LuNiGa5 [P4/mmm]
functional: DFT-LDA
density of states within about 0.2 eV of the Fermi level: 0.371 states/eV per atom

Pd2BiTe [P-6m2], +2.4% uniaxial strain along [1-100], other dimensions held
functional: MS-PBEl
density of states within about 0.2 eV of the Fermi level: 0.526 states/eV per atom
mean Fermi velocity: 5.864 10⁵ m/s

Sc4SbTe4 [I4/m]
functional: DFT (PBEsol)
density of states within about 0.2 eV of the Fermi level: 0.315 states/eV per atom

Nb5Mn [P4/mmm], +1% uniaxial strain parallel to [100]
functional: r2SCAN meta-GGA
density of states within about 0.2 eV of the Fermi level: 0.931 states/eV per atom
energy relative to the unstrained cell: 0.885 meV/atom
uniaxial stress, positive in tension: 1.752 GPa

CdSnGe2P3As [P1]
functional: MS-B86bl
density of states within about 0.2 eV of the Fermi level: 0.103 states/eV per atom

Nb5Mo3 [P4/mmm], at 20 GPa
functional: OFR2
remark: doubtful: the k-mesh, or the interpolation on it, may be too coarse
density of states within about 0.2 eV of the Fermi level: 0.684 states/eV per atom

Ta2CN [P3m1]
functional: revTPSS
density of states within about 0.2 eV of the Fermi level: 0.593 states/eV per atom
mean Fermi velocity: 3.615 10⁵ m/s

VMoB2 [Amm2]
functional: r2SCAN+SOC
density of states within about 0.2 eV of the Fermi level: 0.436 states/eV per atom

ordered Ge0.5Si0.5C [R3m], under 3 GPa pressure
functional: GFN1-xTB (tight binding)
density of states within about 0.2 eV of the Fermi level: 0.199 states/eV per atom

Cu3Ag3In2 [R-3m], (10-10)-plane biaxial strain: +3%, cell clamped out of plane
functional: DFT (PBEsol)
remark: doubtful: the k-mesh, or the interpolation on it, may be too coarse
density of states within about 0.2 eV of the Fermi level: 0.321 states/eV per atom

NiPt2 [Cmmm]
functional: DFT-LDA
density of states within about 0.2 eV of the Fermi level: 1.786 states/eV per atom
spin polarisation near the Fermi level: -34.82 %
largest spin moment on one atom: 0.601 μB

A15 Nb3Sn, (110)-plane biaxial strain: -2%
functional: r2SCAN+SOC
remark: doubtful: the cells may differ in a second way, such as a distortion that only some of them made, so their differences needn't come from the stated change
density of states within about 0.2 eV of the Fermi level: 1.149 states/eV per atom

MgIn2 [I4/mmm]
functional: LDA (VWN)
density of states within about 0.2 eV of the Fermi level: 0.436 states/eV per atom
mean Fermi velocity: 10.94 10⁵ m/s

ordered In0.8Ga0.2Sb [R-3m]
functional: MGGAC
density of states within about 0.2 eV of the Fermi level: 0.560 states/eV per atom

Hf3Pt [Cmcm]
functional: DFT (PBEsol)
density of states within about 0.2 eV of the Fermi level: 1.126 states/eV per atom
shear modulus (Hill average): 32.16 GPa
Young's modulus (Hill average): 89.23 GPa
Poisson's ratio (Hill average): 0.387
longitudinal speed of sound in a polycrystal: 3.399 km/s
transverse speed of sound in a polycrystal: 1.458 km/s

PdPtGe [P6_3mc], (0001)-plane biaxial strain: +2.4%
functional: DFT (PBEsol)
density of states within about 0.2 eV of the Fermi level: 0.398 states/eV per atom
energy relative to the unstrained cell: 10.61 meV/atom
mean in-plane stress, positive in tension: 4.299 GPa

PdPb4 [Ccce], keeping the PdSn4 lattice
functional: DFT-LDA
remark: doubtful
density of states within about 0.2 eV of the Fermi level: 0.325 states/eV per atom

SrCd6As2 [P4/mmm], under 3 GPa pressure
functional: rSCAN
remark: doubtful
density of states within about 0.2 eV of the Fermi level: 0.373 states/eV per atom

ZrScC4 [P6/mmm], keeping the ZrScB4 lattice
functional: DFT-LDA
density of states within about 0.2 eV of the Fermi level: 0.369 states/eV per atom

Ta2N [P-31m], (0001)-plane biaxial strain: +1.5%
functional: v2-sregTM
density of states within about 0.2 eV of the Fermi level: 0.349 states/eV per atom

CrRh4CoAl2 [P4/mmm]
functional: DFT-LDA
density of states within about 0.2 eV of the Fermi level: 1.394 states/eV per atom
spin polarisation near the Fermi level: -15.49 %
largest spin moment on one atom: 2.238 μB

Mg4Pt2GaSn [P-6m2], +1% uniaxial strain along [1-100]
functional: DFT-LDA
density of states within about 0.2 eV of the Fermi level: 0.187 states/eV per atom

WCoFe6 [Fmmm]
functional: r2SCAN meta-GGA
density of states within about 0.2 eV of the Fermi level: 0.946 states/eV per atom
spin polarisation near the Fermi level: -45.74 %
largest spin moment on one atom: 2.528 μB

FeCoPCl [Pmm2]
functional: rev-vdW-DF2
density of states within about 0.2 eV of the Fermi level: 0.666 states/eV per atom
mean Fermi velocity: 2.269 10⁵ m/s

Zr2CuAsP [P3m1], at 10 GPa
functional: v2-sregTM
density of states within about 0.2 eV of the Fermi level: 0.504 states/eV per atom

ZrSnSe2Te2 [P2/m]
functional: rVV10
density of states within about 0.2 eV of the Fermi level: 0.449 states/eV per atom
shear modulus (Hill average): 10.72 GPa
Young's modulus (Hill average): 28.95 GPa
Poisson's ratio (Hill average): 0.351

TiTaRu2Ga4 [P4mm]
functional: LAK
density of states within about 0.2 eV of the Fermi level: 0.611 states/eV per atom

CuIn2Bi [R3m], +2.4% biaxial strain in the (0001) plane
functional: r2SCAN meta-GGA
density of states within about 0.2 eV of the Fermi level: 0.377 states/eV per atom
mean Fermi velocity: 9.971 10⁵ m/s
mean in-plane stress, positive in tension: 1.558 GPa

TaVMo [Imma], [010]–[001] shear strain: +2.4%
functional: HSE06 hybrid DFT
density of states within about 0.2 eV of the Fermi level: 0.361 states/eV per atom
energy relative to the unstrained cell: 2.535 meV/atom
shear stress: 2.152 GPa

PtV2S6 [C2/m], +2% uniaxial strain parallel to [010]
functional: r2SCAN+D3(BJ)
density of states within about 0.2 eV of the Fermi level: 0.183 states/eV per atom
energy relative to the unstrained cell: 3.570 meV/atom
uniaxial stress, positive in tension: 3.159 GPa

TiAu4 [I4/m], +3% axial strain along [110] at fixed cross-section
functional: HSE12
density of states within about 0.2 eV of the Fermi level: 0.248 states/eV per atom
energy relative to the unstrained cell: 8.776 meV/atom
uniaxial stress, positive in tension: 5.324 GPa

CMn2 [P-3m1]
functional: HSE06 hybrid DFT
density of states within about 0.2 eV of the Fermi level: 0.344 states/eV per atom
spin polarisation near the Fermi level: -39.11 %
shear modulus (Hill average): 82.40 GPa
Young's modulus (Hill average): 201.6 GPa
elastic constant C11: 309.9 GPa
elastic constant C12: 46.37 GPa